Computed values

## MgSi5P2 (P-4m2)
r²SCAN+rVV10 results
rigidity modulus: 49 GPa
Young's modulus: 123 GPa